Computed values

SiO2-MgO-Y2O3 glass (molar ratio 56.5:30.5:13) / r2SCAN+rVV10 (remark: a learned potential made the glass) / harmonic heat capacity (500 K): 0.814 J/(g K) / harmonic heat capacity (600 K): 0.856 J/(g K)
Se75As15Ge10 glass / r2SCAN+rVV10 (remark: a learned potential made the glass) / density: 4.252 g/cm³ / Young's modulus: 12.915 GPa / mean coordination: 2.350 / mean bond length: 2.391 Å / formation energy: -0.050 eV/atom
Hf0.71Al0.29O0.76N0.73 glass / r2SCAN+rVV10 (remark: a learned potential made the glass) / Cahill-Pohl minimum thermal conductivity at 300 K: 1.0 W/(m K) / Cahill-Pohl minimum thermal conductivity at high temperature: 1.1 W/(m K) / longitudinal speed of sound: 5.30 km/s / transverse speed of sound: 2.81 km/s
non-crystalline Fe57Co21B17C5 / DFT-r2SCAN (remark: a learned potential made the glass) / density: 7.57 g/cm³
In2O3-GeO2-WO3 glass (molar ratio 34.2:38.9:26.8) / r2SCAN+rVV10 (remark: a learned potential made the glass; this method failed its lab check; its conductivities tend to be low) / Allen-Feldman thermal conductivity (600 K): 0.722 W/(m K)
amorphous Si50Al36Ti14 oxide / r2SCAN+rVV10 (remark: a learned potential made the glass; this method failed its lab check; its conductivities tend to be low) / Allen-Feldman thermal conductivity (100 K): 0.470 W/(m K) / Allen-Feldman thermal conductivity (150 K): 0.673 W/(m K) / Allen-Feldman thermal conductivity (200 K): 0.818 W/(m K) / Allen-Feldman thermal conductivity (250 K): 0.923 W/(m K) / Allen-Feldman thermal conductivity (400 K): 1.11 W/(m K) / Allen-Feldman thermal conductivity (500 K): 1.17 W/(m K)
Ge33.33O66.67 glass, substitutional Mo impurity at the Ge site, mean value for the sites sampled / DFT-HSE06 (remark: this method missed its lab check; a learned potential made the glass) / vertical level above valence band (charge +2 to +1): 3.23 eV / vertical level below conduction band (charge +2 to +1): 2.00 eV / vertical level above valence band (charge +1 to +2): 0.75 eV / vertical level below conduction band (charge +1 to +2): 4.48 eV / vertical level above valence band (charge +1 to 0): 4.82 eV / vertical level below conduction band (charge +1 to 0): 0.40 eV
Se66Si34 glass / r2SCAN+rVV10 (remark: a learned potential made the glass) / mean Born charge (Se): -1.09 e / mean Born charge (Si): 2.12 e